Calculations on Mg2Rh3Ga [P4/mmm] with r²SCAN yield a bulk modulus K of 150 GPa.